Computed values

ZnEt2 adsorbed on fluorinated rutile TiO2(110), with 5.2 terminal F and 5.2 bridging F per nm² (coverage 0.87 per nm², intact) was studied in RPBE-D3//r2SCAN+rVV10 (remark: not checked against measurements; the program warned about an electronic state; the gap nearly closes, so it's sensitive to the cell and method; depends on the slab's thickness; the surface is metastable, as it has a lower form; at best metastable, as a reacted form is lower in r2SCAN+rVV10), where its adsorption energy (negative if bound) equals -1.02 eV.
Within r2SCAN+rVV10, a surface Zn atom (bonded to 3 O, and to O of the adsorbate; 1.6 Å below the adsorbate-free surface's top heavy atom) beside intact adsorbed acetic acid on bare amorphous InGaZnO₄ substrate (coverage 0.86 per nm²) (remark: one small patch, and a learned potential made the glass; at best metastable, as a reacted form is lower) is found to have a shortest Zn–O bond length of 1.92 Å, a largest bonded Zn–O distance of 2.00 Å and a zinc–oxygen bond distance to the adsorbate of 1.99 Å.
Within PBE0-D3(BJ)//ωB97X-D3(BJ), the reaction CH₂FCl(g) + e⁻ → CH₂F⁺(g) + Cl⁻(g) + e⁻ (remark: not checked against measurements) is found to have a thermochemical reaction threshold ΔE(0 K) of 9.20 eV.
the bond-breaking step that turns adsorbed AlClI₂ into adsorbed AlI₂ plus chlorine adatom on Al/Ni-terminated NiAl(110) was studied in r2SCAN+rVV10//rev-vdW-DF2 (remark: this method puts whole depositions too far uphill; a pose with a barely broken bond is lower), where its energy change of the surface reaction, each species adsorbed on its own equals 0.17 eV.
Within optB88-vdW//rev-vdW-DF2, the surface reaction BHOH_ads → BOH_ads + H_ads on single-crystal W(110) (remark: the same calculation in rev-vdW-DF2 missed its lab check) is found to have an E_TS − E_IS, with the adsorbed reactant as initial state of 0.19 eV.
Within r2SCAN meta-GGA, an interstitial Co atom in boron carbide (Cm, #8) (remark: a lower state may be missing) is found to have a Co site-projected magnetic moment inside the PAW augmentation sphere, defect charge 0 of 0.69 μ_B.
MoCl5 adsorbed on a full inhibitor layer of acetylacetone (enol) (bound by Hacac + OH* → C5H7O2* + H2O; 3.0 per nm²) on hydroxylated monoclinic ZrO₂ (1̄11) surface with a bridging OH density of 4.5 nm⁻² (1.33 nm² cell) was studied in transition-state theory on r2SCAN+rVV10 (remark: not checked against measurements; the adsorbed precursor is ionized, so this holds only at about one per cell; with estimated vibrations), where its Arrhenius E_a for molecular desorption at 400 °C equals 0.57 eV, its lg(A/s⁻¹) for desorption of the undissociated molecule, T = 400 °C equals 16.5, its log10 of the first-order rate constant for molecular desorption in s⁻¹ at 250 °C equals 11.1, its log10 of the first-order rate constant for molecular desorption in s⁻¹ at 400 °C equals 12.3 and its log10 of the first-order rate constant for molecular desorption in s⁻¹ at 550 °C equals 13.1.
Within HSE06 on r2SCAN geometries (VASP), Ga-site Sn at the (111) ISF in gallium(III) arsenide (F4̄3m, #216) (charge +1, relative to its site in the bulk on the polar fault's lower-energy side) (remark: not checked against measurements; uncertain by about 0.005 eV from the potential step across the fault) is found to have a relative energy of the site with local hexagonal stacking 0.4 Å from the fault midplane on the cation-face side of -0.032 eV and a segregation energy E_seg (negative if favourable) in locally hexagonal stacking, 2.9 Å from the fault centre on the anion-face side of -0.017 eV.